{"compound": "Ta2V2CN3", "space_group": "P3m1", "method": "DFT (r2SCAN)", "near-Fermi-level density of states (DOS, window half-width ≈ 0.2 eV) [states/eV per atom]": 0.677}
{"compound": "orthorhombic GaIn2P2Sb (010) surface", "space_group": "Imm2, no. 44", "system": "18.8-Å-thick slab", "method": "hybrid DFT (HSE06)", "ionisation energy [eV]": 4.95}
{"compound": "monoclinic In4TeS3", "space_group": "Pm, no. 6", "system": "Se-on-Te substitution (SeTe), 1 of 4 replaced", "method": "r²SCAN+SOC", "remark": "doubtful: it includes the strain energy of another functional's geometry", "substitution energy [eV]": -0.66}
{"compound": "tetragonal InAgCs2Cl6", "space_group": "I4/mmm, no. 139", "method": "CAM-B3LYP", "calculated widest DOS gap near the Fermi level EF [eV]": 5.202, "calculated E_LUMO − E_HOMO [eV]": 5.202}
{"compound": "tetragonal PrSF (100) surface", "space_group": "P4/nmm, no. 129", "system": "3.9-Å-thick slab", "method": "DFT (r2SCAN)", "ionisation energy [eV]": 5.52}
{"compound": "monoclinic Zn2PbCs2S4", "space_group": "C2/m, no. 12", "method": "DFT-PBEsol", "hole conductivity effective mass (directional harmonic mean) [m0]": 1.135, "Voigt–Reuss–Hill shear modulus [GPa]": 18.24, "VRH Young's modulus [GPa]": 45.70, "Poisson's ratio (Voigt–Reuss–Hill average)": 0.253, "aggregate compressional wave velocity VP [km/s]": 3.304}
{"compound": "CoCr2Se4", "space_group": "C2/m", "system": "(110) surface, 10.2 Å film", "method": "hybrid DFT (HSE06)", "near-Fermi-level density of states (DOS, window half-width ≈ 0.2 eV) [states/eV per atom]": 0.153, "spin polarization near EF [%]": 99.39, "largest on-site spin moment [μB]": 3.231}
{"compound": "tetragonal Ga6CoLa", "space_group": "P4/mmm, no. 123", "system": "In-on-Ga substitution (InGa) (next to 2 Co and 3 Ga), 1 of 24 replaced", "method": "DFT-PBEsol", "near-Fermi-level density of states (DOS, window half-width ≈ 0.4 eV) [states/eV per atom]": 0.412}